First-principles data

Crystal, Theory, Remark, Result
reaction Mo((CH3)3CN)2(N(CH3)2)* → Mo((CH3)3CN)(N(CH3)2)* + (CH3)3CN* on Mo/Si-terminated tetragonal MoSi2(110), rev-vdW-DF2, the saddle has no imaginary mode on a rigid slab, "Mo–N distance in the transition state, breaking bond 2.86 Å; net Bader charge of the adsorbate at the transition state -1.69 e; ZPE correction to Ea,fwd -0.03 eV"
dissociation step Mo(NH3)(PF3)2(ad) → Mo(PF3)2(ad) + NH3(ad) on β-Mo2N(001) with mixed Mo/N termination, rev-vdW-DF2, -, "Mo–N distance in the transition state, breaking bond 2.56 Å; magnitude of the imaginary vibrational wavenumber at the saddle point, slab kept rigid 151 cm^-1; net Bader charge of the adsorbate at the transition state -0.41 e; ZPE correction to Ea,fwd -0.03 eV"
reaction Mo(CH3NCH2)(N(CH3)2)* → Mo(N(CH3)2)* + CH3NCH2* on Si-terminated Mo5Si3(110), rev-vdW-DF2, -, "Mo–N distance in the transition state, breaking bond 2.66 Å; magnitude of the imaginary vibrational wavenumber at the saddle point, slab kept rigid 193 cm^-1; net Bader charge of the adsorbate at the transition state -0.23 e; ZPE correction to Ea,fwd -0.02 eV"